DFT results

Hf-Ru-Ga compound HfRuGa5 [P4/mmm, no. 123]
functional: DFT-PBEsol
enthalpy of formation: -0.40 eV per atom

titanium vanadium tantalum carbide (TiV2TaC4) [R3m, no. 160]
functional: DFT-PBEsol
incompressibility: 312 GPa

ZnAu2GeTe4 [I-4, no. 82]
functional: DFT-r2SCAN
volume per atom: 29.9 Å³ per atom

molybdenum vanadium telluride (MoVTe4) [P-6m2, no. 187], uniaxially strained by -4.5% along [1-100], zero transverse strain
functional: DFT-r2SCAN
magnetization M: 0.17 Bohr magnetons per atom

Cd3ZnTe4 [Amm2], +1.5% uniaxial strain along [100]
functional: DFT-r2SCAN
volume per atom: 33.7 Å³ per atom

NaKCs4At6 [C2/m, no. 12]
functional: r2SCAN-L
remark: doubtful: it includes the strain energy of another functional's geometry
Cs2KAt3–Cs2NaAt3 mixing energy (P-3m1 endmembers as reference): 1.598 meV/atom

sodium copper carbide (NaCuC2) [P4/mmm, no. 123], +1% biaxial strain parallel to (110)
functional: vdW-DF-cx
calculated electronic band gap: 1.06 eV

lithium indium telluride [R-3m, no. 166]
functional: DFT-HSE06
calculated Eg (direct): 0.578 eV
experimental value: LiInTe2 (tetragonal, I-42d): band gap 1.5 eV (direct)

strontium hafnium fluoride (SrHfF6) [Fm-3m, no. 225], starting from the Fm-3m structure
functional: r2SCAN+D3(BJ)-ATM
εs: 4.9

Hg3BeSe2Te2 [Pmm2, no. 25]
functional: DFT-HSE06
calculated Eg (direct): 0.302 eV

Mg2Ge4S3Se3 [Cm, no. 8]
functional: DFT (LDA)
remark: doubtful: it includes the strain energy of another functional's geometry
enthalpy of formation: -0.63 eV per atom

ZnCaSSe [P-4m2, no. 115]
functional: DFT-r2SCAN
remark: without LO-TO splitting
highest optical phonon frequency at Γ: 335 1/cm

Sc-Nb-Zn compound Sc2NbZn [P4/mmm, no. 123]
functional: PET-MAD-S 1.6 (machine-learned potential)
volume per atom: 19.6 Å³ per atom

Fr-Rb-Ag-Bi compound FrRb2Ag3Bi2 [R-3m, no. 166]
functional: rMS-RPBEl
calculated electronic band gap: 1.09 eV

Sr-Ta-Ir compound SrTaIr [P4/nmm, no. 129]
functional: PET-OMAD-S (machine-learned potential)
remark: without LO-TO splitting
highest optical phonon frequency at Γ: 206 1/cm

Zn2Ge2P3Sb [C2, no. 5], fixed Zn2Ge2P3As cell
functional: DFT-PBEsol
remark: without LO-TO splitting
highest optical phonon frequency at Γ: 396 1/cm

Hf3ZrC2N2 [P4mm]
functional: DFT-PBEsol
enthalpy of formation: -1.49 eV per atom

V-W compound VW2 [C2/m, no. 12]
functional: SevenNet-0 (machine-learned potential)
volume per atom: 15.3 Å³ per atom

bismuth gallium sulfide (BiGaS3) [P21/m, no. 11]
functional: DFT-PBEsol
isotropic aggregate VS: 1.347 km s⁻¹
elastic Debye temperature θD: 152.6 K

lanthanum palladium arsenide (LaPdAs) [F-43m, no. 216]
functional: DFT-PBEsol
c44: 19.57 GPa
Poisson's ratio from the Hill-averaged bulk and shear moduli: 0.375
longitudinal wave velocity of the polycrystalline aggregate: 4.106 km s⁻¹
isotropic aggregate VS: 1.835 km s⁻¹
elastic Debye temperature θD: 216.0 K

ZnLaPt2Al2 [P-3m1]
functional: SevenNet-l3i5 (machine-learned potential)
c44: 10.84 GPa
Poisson's ratio from the Hill-averaged bulk and shear moduli: 0.422
longitudinal wave velocity of the polycrystalline aggregate: 3.705 km s⁻¹
isotropic aggregate VS: 1.359 km s⁻¹
elastic Debye temperature θD: 172.0 K

CuNiP [P4/nmm]
functional: DFT-r2SCAN
c-axis resistivity–mean free path product: 9.137 10⁻¹⁶ Ω m²

Ba-Ca-Zn-Bi compound BaCaZnBi2 [Cmc21, no. 36], (001) biaxial strain, ε∥ = +1.5%, ε⊥ = 0
functional: DFT-PBEsol
remark: without LO-TO splitting
highest optical phonon frequency at Γ: 210 1/cm

ordered Cs0.75Rb0.25I [Cmmm, no. 65]
functional: MS1
volume per atom: 59.1 Å³ per atom